DFT results

| Compound | Symmetry | Method | Remark | Result |
|---|---|---|---|---|
| Bi₂RhSr | Immm | r²SCAN+rVV10 | - | ε1 at 633 nm 1.8; dielectric loss factor ε″ at 633 nm wavelength 15 |
| MgZrRuRh | F-43m | DFT (r2SCAN) | metallic, and in good metals electrons carry most of the heat | Wiedemann–Franz electronic thermal conductivity at room temperature 73 W/m·K; ratio of bulk to shear moduli (K/G) 2.24; longitudinal sound velocity 5.61 km/s; transverse wave speed cT 2.97 km/s; average acoustic velocity 3.32 km/s; TD 391 K; glass limit of κ_lat 1.0 W/m·K |